DFT results

r2SCAN predicts that Al$_2$PAs in R3m (remark: doubtful: it includes the strain energy of another functional's geometry) has a ΔH$_f$ of -0.69 eV atom⁻¹.